{"compound": "Ag2CaF4", "space_group": "Cmmm", "method": "hybrid DFT (HSE06)", "theoretical smallest direct gap [eV]": 2.88, "theoretical Eg (with SOC) [eV]": 2.83}